Calculated properties

formula	symmetry	case	functional	mean distance to the nearest neighbour [Å]	mean distance from the Sc site to its 6 nearest neighbours [Å]
InScK$_{2}$O$_{4}$	P2/m, monoclinic	in the K$_{2}$TlInO$_{4}$ lattice	DFT (r2SCAN)	2.350	2.206